First-principles data

At the DFT (r2SCAN) level, Gd-substituted wurtzite AlN (33.3% cation-site substitution) (stress-free, one quasi-random Al32Gd16N48 cell, single domain) (remark: not checked against measurements) shows a stiffness matrix element C11 of 245 GPa, a stiffness matrix element C12 of 124 GPa, a stiffness matrix element C13 of 116 GPa, a stiffness matrix element C33 of 237 GPa and a stiffness matrix element C44 of 68 GPa.

At the DFT (r2SCAN) level, Y,Ce-codoped polar orthorhombic (Pca2_1) Hf₀.₅Zr₀.₅O₂ with Y on 6.25% and Ce on 3.12% of the cation sites and compensating vacancies on 1.56% of the O sites (stress-free, one quasi-random Zr15Hf14Y2CeO63 cell, single domain, axis 1 the long one and 3 along the polarization as counted from fluorite) (remark: not checked against measurements) shows a stiffness matrix element C11 of 348 GPa, a stiffness matrix element C22 of 380 GPa, a stiffness matrix element C33 of 380 GPa, a stiffness matrix element C23 of 126 GPa, a stiffness matrix element C13 of 110 GPa and a stiffness matrix element C12 of 137 GPa.

According to DFT (r2SCAN), HfO₂, polar orthorhombic phase (Pca21) ((001) film at -3% biaxial strain, single domain, axis 1 the long one and 3 along the polarization as counted from fluorite) (remark: not checked against measurements) has a stiffness matrix element C11 of 504 GPa, a stiffness matrix element C22 of 430 GPa, a stiffness matrix element C33 of 458 GPa, a stiffness matrix element C23 of 169 GPa, a stiffness matrix element C13 of 155 GPa and a stiffness matrix element C12 of 226 GPa.

At the DFT-PBEsol level, polar orthorhombic (Pca21) Hf0.5Zr0.5O2 with Ca on 3.12% of the cation sites and compensating vacancies on 1.56% of the O sites ((001) film at -2% biaxial strain, one quasi-random Zr16Hf15CaO63 cell, single domain, axis 1 the long one and 3 along the polarization as counted from fluorite) (remark: not checked against measurements) shows a stiffness matrix element C11 of 421 GPa, a stiffness matrix element C22 of 379 GPa, a stiffness matrix element C33 of 402 GPa, a stiffness matrix element C23 of 146 GPa, a stiffness matrix element C13 of 142 GPa and a stiffness matrix element C12 of 194 GPa.

At the hybrid DFT (HSE06) level, Pca2₁ HfO₂ with 50% Zr on the cation sites (stress-free, one quasi-random Hf16Zr16O64 cell, single domain, axis 1 the long one and 3 along the polarization as counted from fluorite) (remark: not checked against measurements) shows a stiffness matrix element C11 of 370 GPa, a stiffness matrix element C22 of 415 GPa, a stiffness matrix element C33 of 407 GPa, a stiffness matrix element C23 of 133 GPa, a stiffness matrix element C13 of 105 GPa and a stiffness matrix element C12 of 141 GPa.

At the DFT-PBEsol level, HfO₂:Sr (Pca2₁, 3.12% cation-site substitution, 1.56% of O sites vacant for charge balance) ((111) film at -3% biaxial strain, one quasi-random Hf31SrO63 cell, single domain, axis 1 the long one and 3 along the polarization as counted from fluorite) (remark: not checked against measurements) shows a stiffness matrix element C11 of 426 GPa, a stiffness matrix element C22 of 386 GPa, a stiffness matrix element C33 of 365 GPa, a stiffness matrix element C23 of 130 GPa, a stiffness matrix element C13 of 141 GPa and a stiffness matrix element C12 of 180 GPa.

At the DFT-PBEsol level, Lu-substituted wurtzite GaN (8.33% cation-site substitution) ((0001) film at +3% biaxial strain, one quasi-random Ga44Lu4N48 cell, single domain) (remark: not checked against measurements) shows a stiffness matrix element C11 of 269 GPa, a stiffness matrix element C12 of 91 GPa, a stiffness matrix element C13 of 90 GPa, a stiffness matrix element C33 of 272 GPa and a stiffness matrix element C44 of 89 GPa.

At the DFT-PBEsol level, V,N-codoped polar orthorhombic Hf₀.₅Zr₀.₅O₂ (Pca2₁) with V on 12.5% of cation sites and N on 6.25% of anion sites (stress-free, one quasi-random Hf14Zr14V4O60N4 cell, single domain, axis 1 the long one and 3 along the polarization as counted from fluorite) (remark: not checked against measurements) shows a stiffness matrix element C11 of 249 GPa, a stiffness matrix element C22 of 351 GPa, a stiffness matrix element C33 of 348 GPa, a stiffness matrix element C23 of 125 GPa, a stiffness matrix element C13 of 79 GPa and a stiffness matrix element C12 of 103 GPa.

At the r2SCAN+rVV10 level, B4 Zn₀.₆₇Mg₀.₃₃O with 4.17% S occupancy of the anion site (stress-free, one quasi-random Zn32Mg16O46S2 cell, single domain) (remark: not checked against measurements) shows a stiffness matrix element C11 of 202 GPa, a stiffness matrix element C12 of 119 GPa, a stiffness matrix element C13 of 105 GPa, a stiffness matrix element C33 of 190 GPa and a stiffness matrix element C44 of 42 GPa.

At the DFT (LDA) level, Hf₀.₇₅Zr₀.₂₅O₂:La (Pca2₁, 12.5% cation-site substitution, 3.12% of O sites vacant for charge balance) (stress-free, one quasi-random Hf21Zr7La4O62 cell, single domain, axis 1 the long one and 3 along the polarization as counted from fluorite) (remark: not checked against measurements) shows a stiffness matrix element C11 of 338 GPa, a stiffness matrix element C22 of 359 GPa, a stiffness matrix element C33 of 378 GPa, a stiffness matrix element C23 of 139 GPa, a stiffness matrix element C13 of 134 GPa and a stiffness matrix element C12 of 140 GPa.

According to DFT (r2SCAN), Zn and Hf co-doped wurtzite AlN (16.7% and 16.7% of cation sites, respectively) ((0001) film at +2% biaxial strain, one quasi-random Al32Zn8Hf8N48 cell, single domain) (remark: not checked against measurements) has a stiffness matrix element C11 of 297 GPa, a stiffness matrix element C12 of 122 GPa, a stiffness matrix element C13 of 116 GPa, a stiffness matrix element C33 of 220 GPa and a stiffness matrix element C44 of 105 GPa.

At the hybrid DFT (HSE06) level, Mg and Mo co-doped wurtzite GaN (6.25% and 2.08% of cation sites, respectively) (stress-free, one quasi-random Ga44Mg3MoN48 cell, single domain) (remark: not checked against measurements) shows a stiffness matrix element C11 of 345 GPa, a stiffness matrix element C12 of 130 GPa, a stiffness matrix element C13 of 96 GPa, a stiffness matrix element C33 of 361 GPa and a stiffness matrix element C44 of 94 GPa.

At the DFT (LDA) level, Pca2_1 HfO₂ with 12.5 cat.% Y clustered on adjacent cation sites and compensating V_O on 3.12% of O sites (stress-free, Hf28Y4O62 cell, single domain, axis 1 the long one and 3 along the polarization as counted from fluorite) (remark: not checked against measurements) shows a stiffness matrix element C11 of 378 GPa, a stiffness matrix element C22 of 414 GPa, a stiffness matrix element C33 of 410 GPa, a stiffness matrix element C23 of 148 GPa, a stiffness matrix element C13 of 129 GPa and a stiffness matrix element C12 of 159 GPa.

According to DFT-PBEsol, La,Ga-codoped polar orthorhombic (Pca2_1) Hf₀.₅Zr₀.₅O₂ with La on 3.12% and Ga on 3.12% of the cation sites and compensating vacancies on 1.56% of the O sites (stress-free, one quasi-random Hf15Zr15LaGaO63 cell, single domain, axis 1 the long one and 3 along the polarization as counted from fluorite) (remark: not checked against measurements) has a stiffness matrix element C11 of 349 GPa, a stiffness matrix element C22 of 343 GPa, a stiffness matrix element C33 of 340 GPa, a stiffness matrix element C23 of 111 GPa, a stiffness matrix element C13 of 104 GPa and a stiffness matrix element C12 of 135 GPa.

According to DFT (LDA), polar orthorhombic (Pca21) ZrO2 with La on 3.12% of the cation sites, Y on 3.12% of the cation sites and compensating vacancies on 1.56% of the O sites (stress-free, one quasi-random Zr30LaYO63 cell, single domain, axis 1 the long one and 3 along the polarization as counted from fluorite) (remark: not checked against measurements) has a stiffness matrix element C11 of 379 GPa, a stiffness matrix element C22 of 364 GPa, a stiffness matrix element C33 of 354 GPa, a stiffness matrix element C23 of 122 GPa, a stiffness matrix element C13 of 125 GPa and a stiffness matrix element C12 of 156 GPa.

At the DFT-PBEsol level, Hf₀.₅Zr₀.₅O₂:La (Pca2₁, 6.25% cation-site substitution, 1.56% of O sites vacant for charge balance) ((111) film at -2% biaxial strain, one quasi-random Hf15Zr15La2O63 cell, single domain, axis 1 the long one and 3 along the polarization as counted from fluorite) (remark: not checked against measurements) shows a stiffness matrix element C11 of 378 GPa, a stiffness matrix element C22 of 365 GPa, a stiffness matrix element C33 of 368 GPa, a stiffness matrix element C23 of 129 GPa, a stiffness matrix element C13 of 131 GPa and a stiffness matrix element C12 of 158 GPa.

According to DFT-PBEsol, Zr-substituted wurtzite AlN (cation-site fraction 6.25%) with compensating cation vacancies (cation-site fraction 2.08%) ((0001) film at -1% biaxial strain, one quasi-random Al44Zr3N48 cell, single domain) (remark: not checked against measurements) has a stiffness matrix element C11 of 356 GPa, a stiffness matrix element C12 of 151 GPa, a stiffness matrix element C13 of 112 GPa, a stiffness matrix element C33 of 311 GPa and a stiffness matrix element C44 of 99 GPa.

According to hybrid DFT (HSE06), In-substituted wurtzite AlN (33.3% cation-site substitution) (stress-free, one quasi-random Al32In16N48 cell, single domain) (remark: not checked against measurements) has a stiffness matrix element C11 of 331 GPa, a stiffness matrix element C12 of 129 GPa, a stiffness matrix element C13 of 104 GPa, a stiffness matrix element C33 of 335 GPa and a stiffness matrix element C44 of 91 GPa.

According to r2SCAN+rVV10, Mg and Ta co-doped wurtzite AlN (25% and 12.5% of cation sites, respectively) ((0001) film at +2% biaxial strain, one quasi-random Al30Mg12Ta6N48 cell, single domain) (remark: not checked against measurements) has a stiffness matrix element C11 of 286 GPa, a stiffness matrix element C12 of 113 GPa, a stiffness matrix element C13 of 113 GPa, a stiffness matrix element C33 of 171 GPa and a stiffness matrix element C44 of 106 GPa.

According to r2SCAN+rVV10, La-substituted wurtzite AlN (33.3% cation-site substitution) ((0001) film at -1% biaxial strain, one quasi-random Al32La16N48 cell, single domain) (remark: not checked against measurements) has a stiffness matrix element C11 of 210 GPa, a stiffness matrix element C12 of 122 GPa, a stiffness matrix element C13 of 103 GPa, a stiffness matrix element C33 of 244 GPa and a stiffness matrix element C44 of 42 GPa.

According to hybrid DFT (HSE06), Mg and Ti co-doped wurtzite AlN (12.5% and 12.5% of cation sites, respectively) (stress-free, one quasi-random Al36Mg6Ti6N48 cell, single domain) (remark: not checked against measurements) has a stiffness matrix element C11 of 349 GPa, a stiffness matrix element C12 of 142 GPa, a stiffness matrix element C13 of 119 GPa, a stiffness matrix element C33 of 274 GPa and a stiffness matrix element C44 of 109 GPa.

According to hybrid DFT (HSE06), Sc-substituted wurtzite AlN (45.8% cation-site substitution) (stress-free, one quasi-random Al26Sc22N48 cell, single domain) has a stiffness matrix element C11 of 296 GPa, a stiffness matrix element C12 of 155 GPa, a stiffness matrix element C13 of 140 GPa, a stiffness matrix element C33 of 141 GPa and a stiffness matrix element C44 of 109 GPa.

According to r2SCAN+rVV10, polar orthorhombic (Pca21) ZrO2 with Mg on 3.12% of the cation sites and compensating vacancies on 1.56% of the O sites ((001) film at +3% biaxial strain, one quasi-random Zr31MgO63 cell, single domain, axis 1 the long one and 3 along the polarization as counted from fluorite) (remark: not checked against measurements) has a stiffness matrix element C11 of 165 GPa, a stiffness matrix element C22 of 329 GPa, a stiffness matrix element C33 of 327 GPa, a stiffness matrix element C23 of 98 GPa, a stiffness matrix element C13 of 48 GPa and a stiffness matrix element C12 of 29 GPa.

At the DFT-PBEsol level, wurtzite AlN with Mg on 8.33% of the cation sites and Hf on 8.33% of the cation sites ((0001) film at +2% biaxial strain, one quasi-random Al40Mg4Hf4N48 cell, single domain) (remark: not checked against measurements) shows a stiffness matrix element C11 of 306 GPa, a stiffness matrix element C12 of 116 GPa, a stiffness matrix element C13 of 113 GPa, a stiffness matrix element C33 of 221 GPa and a stiffness matrix element C44 of 110 GPa.

At the r2SCAN+rVV10 level, Mg-substituted wurtzite ZnO (16.7% cation-site substitution) ((0001) film at -1% biaxial strain, one quasi-random Zn40Mg8O48 cell, single domain) (remark: not checked against measurements) shows a stiffness matrix element C11 of 212 GPa, a stiffness matrix element C12 of 133 GPa, a stiffness matrix element C13 of 118 GPa, a stiffness matrix element C33 of 233 GPa and a stiffness matrix element C44 of 36 GPa.

At the DFT (LDA) level, Li and Hf co-doped wurtzite GaN (2.08% and 4.17% of cation sites, respectively) (stress-free, one quasi-random Ga45Hf2LiN48 cell, single domain) (remark: not checked against measurements) shows a stiffness matrix element C11 of 343 GPa, a stiffness matrix element C12 of 136 GPa, a stiffness matrix element C13 of 106 GPa, a stiffness matrix element C33 of 368 GPa and a stiffness matrix element C44 of 90 GPa.

At the r2SCAN+rVV10 level, polar orthorhombic (Pca21) ZrO₂ with Y on 12.5% of the cation sites and compensating vacancies on 3.12% of the O sites, with the dopants filling adjacent cation planes in turn, normal to the polar phase's b axis (stress-free, Zr28Y4O62 cell, single domain, axis 1 the long one and 3 along the polarization as counted from fluorite) (remark: not checked against measurements; the polar phase is strongly distorted) shows a stiffness matrix element C11 of 335 GPa, a stiffness matrix element C22 of 392 GPa, a stiffness matrix element C33 of 388 GPa, a stiffness matrix element C23 of 132 GPa, a stiffness matrix element C13 of 105 GPa and a stiffness matrix element C12 of 125 GPa.

At the r2SCAN+rVV10 level, polar orthorhombic (Pca21) Hf0.75Zr0.25O2 with Sr on 6.25% of the cation sites and compensating vacancies on 3.12% of the O sites (stress-free, one quasi-random Hf23Zr7Sr2O62 cell, single domain, axis 1 the long one and 3 along the polarization as counted from fluorite) (remark: not checked against measurements) shows a stiffness matrix element C11 of 364 GPa, a stiffness matrix element C22 of 353 GPa, a stiffness matrix element C33 of 357 GPa, a stiffness matrix element C23 of 116 GPa, a stiffness matrix element C13 of 113 GPa and a stiffness matrix element C12 of 141 GPa.

At the DFT (LDA) level, wurtzite Al₀.₆₇Sc₀.₃₃N with Zn on 12.5% of the cation sites and compensating vacancies on 4.17% of the N sites (stress-free, one quasi-random Al26Sc16Zn6N46 cell, single domain) (remark: not checked against measurements) shows a stiffness matrix element C11 of 264 GPa, a stiffness matrix element C12 of 146 GPa, a stiffness matrix element C13 of 124 GPa, a stiffness matrix element C33 of 167 GPa and a stiffness matrix element C44 of 90 GPa.

According to r2SCAN+rVV10, Hf₀.₅Zr₀.₅O₂:Lu (Pca2₁, 6.25% cation-site substitution, 1.56% of O sites vacant for charge balance) ((111) film at +2% biaxial strain, one quasi-random Hf15Zr15Lu2O63 cell, single domain, axis 1 the long one and 3 along the polarization as counted from fluorite) (remark: not checked against measurements) has a stiffness matrix element C11 of 311 GPa, a stiffness matrix element C22 of 373 GPa, a stiffness matrix element C33 of 374 GPa, a stiffness matrix element C23 of 115 GPa, a stiffness matrix element C13 of 86 GPa and a stiffness matrix element C12 of 114 GPa.

According to r2SCAN+rVV10, polar orthorhombic (Pca21) ZrO2 with La on 6.25% of the cation sites and Nb on 6.25% of the cation sites (stress-free, one quasi-random Zr28La2Nb2O64 cell, single domain, axis 1 the long one and 3 along the polarization as counted from fluorite) (remark: not checked against measurements) has a stiffness matrix element C11 of 333 GPa, a stiffness matrix element C22 of 369 GPa, a stiffness matrix element C33 of 348 GPa, a stiffness matrix element C23 of 124 GPa, a stiffness matrix element C13 of 100 GPa and a stiffness matrix element C12 of 133 GPa.

At the hybrid DFT (HSE06) level, Zn-substituted wurtzite BeO (16.7% cation-site substitution) (stress-free, one quasi-random Be40Zn8O48 cell, single domain) (remark: not checked against measurements) shows a stiffness matrix element C11 of 383 GPa, a stiffness matrix element C12 of 131 GPa, a stiffness matrix element C13 of 107 GPa, a stiffness matrix element C33 of 409 GPa and a stiffness matrix element C44 of 115 GPa.